formula	system	functional	remark	+2/+1 transition energy with respect to the valence-band top of monoclinic ZrO₂ [eV]	+1/0 transition energy with respect to the valence-band top of monoclinic ZrO₂ [eV]
an O vacancy near the interface of monoclinic ZrO2(001) on amorphous SiO2	4.9 Å into the amorphous SiO2 from interface 1, at a site bonded to 2 Si	r²SCAN	one site in one model; a metastable level in HSE06; the same calculation in HSE06 missed its lab check	1.16	0.63